Simulation summary

* C8H18N4O6 (P21/c): r2SCAN+rVV10 formation energy -0.52 eV/atom
* MgBi (C2/m): r2SCAN+rVV10 field gradient Vzz (Mg) -1.07 ×10²¹ V/m², field gradient's asymmetry (Mg) 0.55, quadrupole coupling size (Mg) 5.13 MHz, highest NQR line (Mg) 1.46 MHz, field gradient Vzz (Bi) -50.7 ×10²¹ V/m², field gradient's asymmetry (Bi) 0.98
* WPd7Pt4 (P-1): DFT-r2SCAN states at the Fermi level per eV per atom of its element (W 5d) 0.80, states at the Fermi level per eV per atom of its element (Pd 4d) 0.72, states at the Fermi level per eV per atom of its element (Pt 5d) 1.07
* Zr2S (Pnma): DFT-r2SCAN electrons per atom (filled shells, Zr 4d) 3.2, band centre from the Fermi level (filled shells, Zr 4d) -2.10 eV, electrons per atom (filled shells, S 3p) 4.4, band centre from the Fermi level (filled shells, S 3p) -5.92 eV
* Ca2HfS4 (Cmmm): r2SCAN shifted to the HSE06 gap calculated onset above band gap 0.15 eV, onset of direct absorption at 10 per μm 3.77 eV, direct absorption at 589 nm 0.00 per μm, efficiency of an ideal solar cell 0.5 μm thick by direct absorption 7.3 %
* Ni2RhIr (I-4m2): DFT-r2SCAN electrons per atom (filled shells, Ni 3d) 8.8, band centre from the Fermi level (filled shells, Ni 3d) -2.06 eV, electrons per atom (filled shells, Rh 4d) 8.2, band centre from the Fermi level (filled shells, Rh 4d) -3.52 eV, electrons per atom (filled shells, Ir 5d) 7.9, band centre from the Fermi level (filled shells, Ir 5d) -3.77 eV
* YCu3P2 (C2/m): DFT-r2SCAN mean Bader charge (Y) 1.81 e, mean Bader charge (Cu) 0.14 e, mean Bader charge (P) -1.11 e
* C2H5NaO6P2Zn (P21/c): r2SCAN + SOC valence spin splitting 0.00 meV, valence spin splitting coefficient α 0.00 eV Å, conduction spin splitting 0.00 meV, conduction spin splitting coefficient α 0.00 eV Å
* C24H26Cl2CoN4O16 (P-1): r2SCAN+rVV10 shifted to the HSE06 gap onset of direct absorption at 1 per μm 2.85 eV, calculated onset above band gap 0.03 eV, onset of direct absorption at 10 per μm 3.74 eV, direct absorption at 589 nm 0.00 per μm, efficiency of an ideal solar cell 0.5 μm thick by direct absorption 5.8 %
* La2Au5Al5 (Pmmm): DFT-r2SCAN volume 19.8 Å³/atom
* NaOsO2F2 (P21/c): DFT-HSE06 calculated band gap 2.00 eV
* Rb2CrTe3O12 (R-3m): DFT-r2SCAN calculated band gap 0.41 eV